Computed values

formula, space group, case, functional, remark, total spin population on the C atoms [electrons], total spin population on the H atoms [electrons], total spin population on the Si atoms [electrons]
4H-silicon carbide, P63mc, "H_i-H_i, 4H, charge state -1, S = 1/2, approximately C1 symmetry", HSE06, this charge is never the stable one, 0.35, 0.47, 0.18